clean (110) surface of tungsten, reaction Hf(NMe2)4 → C8H23HfN4* + H* (by C-H scission; Hf(NMe2)4 = tetrakis(dimethylamido)hafnium) at a full inhibitor layer of trimethoxy(propyl)silane (bound by Si(nPr)(OMe)3 → SiC5H13O2* + CH2O* + ½ H2; 2.0 per nm²), 1.48 nm² surface unit cell
functional: rev-vdW-DF2//r2SCAN+rVV10
remark: not checked against measurements; the inhibitors move aside, over an unknown barrier
ΔE, separated reactants → adsorbed products: 0.01 eV

clean (0001) surface of ruthenium, reaction Ru(tmm)(CO)3 → C7H5O3Ru* + H* (by C-H scission; Ru(tmm)(CO)3 = tricarbonyl(trimethylenemethane)ruthenium) at a full inhibitor layer of trimethoxy(propyl)silane (bound by Si(nPr)(OMe)3 → SiC6H15O3* + ½ H2; 1.9 per nm²), 1.57 nm² surface unit cell
functional: rev-vdW-DF2//r2SCAN+rVV10
remark: not checked against measurements; the inhibitors move aside, over an unknown barrier
ΔE, separated reactants → adsorbed products: -0.14 eV

the reaction SiH2Cl* → SiHCl* + H* on Si-terminated Mo3Si(110)
functional: r2SCAN+rVV10//rev-vdW-DF2
remark: not checked against measurements
surface reaction energy ΔE, each adsorbate in its own cell: 0.01 eV

reaction Ni(CH2CHCH2)(Cp)* + H* → Ni(CH2CHCH2)* + CpH* on Ni/Si-terminated NiSi(111)
functional: RPBE//rev-vdW-DF2
remark: this method puts whole depositions too far uphill
surface reaction energy ΔE, each adsorbate in its own cell: -1.64 eV

the reaction AlH2(N(CH3)3)* → AlH2* + N(CH3)3* on Ir(111)
functional: r2SCAN+rVV10//rev-vdW-DF2
remark: this method puts whole depositions too far uphill; a bond is so stretched that an adsorbate may be little more than its pieces
surface reaction energy ΔE, each adsorbate in its own cell: 0.43 eV

methyl-functionalized amorphous SiO2 (model of SiOCH) with 2.8 Si-CH3/nm² and 1.4 OH/nm², reaction O-H* + MoOCl4 → O-MoCl4(OH)*, 1.45 nm² surface unit cell
functional: ωB97M-V//r2SCAN+rVV10
remark: not checked against measurements; one patch of a glass that a learned potential made; the slab may have a lower form
ΔE, separated reactants → adsorbed products: 0.30 eV

clean (110) surface of molybdenum, reaction Al(iBu)3 → C12H26Al* + H* (by C-H scission; Al(iBu)3 = triisobutylaluminium), 1.54 nm² surface unit cell
functional: rev-vdW-DF2//r2SCAN+rVV10
remark: not checked against measurements
reaction energy to the adsorbed products relative to the separated reactants (annealed surface): -2.89 eV

reaction RhCp(CO)2* → Rh(cyclo[CCHCHCHCH])(CO)2* + H* on Rh(111) precovered with 5.7 CO per nm², 1.57 nm² surface supercell
functional: rev-vdW-DF2
remark: this method puts whole depositions too far uphill
surface reaction energy ΔE, each adsorbate in its own cell: -0.47 eV

SiH2SiH2* → 2 SiH2* on the Si-terminated IrSi(011) surface (b < a < c)
functional: RPBE//rev-vdW-DF2
remark: not checked against measurements; an adsorbate has partly split; a pose with a barely broken bond is lower
surface reaction energy ΔE, each adsorbate in its own cell: -0.71 eV

COH* → OH* + C* on Ni(111)
functional: RPBE//rev-vdW-DF2
remark: not checked against measurements
surface reaction energy ΔE, each adsorbate in its own cell: 0.69 eV

buckled-dimer p(2×2) phase of the clean Si0.5Ge0.5 (100) face, reaction PH2(tBu) → PH(tBu)* + H* (PH2(tBu) = (tert-butyl)phosphine), 1.22 nm² surface unit cell
functional: HSE06-D3(BJ)//r2SCAN+rVV10
remark: not checked against measurements; one random arrangement of the alloy
ΔE, separated reactants → adsorbed products: -2.12 eV

amorphous Si3N4 with 4.3 NH2 and 4.3 NH per nm², reaction NH2* + HCOOH → O2CH* + NH3, 1.16 nm² cell
functional: rev-vdW-DF2//r2SCAN+rVV10
remark: not checked against measurements; its edge-sharing tetrahedra may be unusually reactive; one patch of a glass that a learned potential made; the slab has a lower form
ΔE, separated reactants → adsorbed products: -0.68 eV
E(separated products) − E(separated reactants): -0.41 eV
reaction energy from the separated reactants to the separated products, with the surface annealed: -0.55 eV
by-product desorption energy: 0.27 eV